Calculated properties

Crystal; Space group; System; Theory; Calculated smallest direct gap [eV]
GaAl3P2As2; Pm; +0.8% uniaxial strain along [001]; HSE06@PBE; 2.017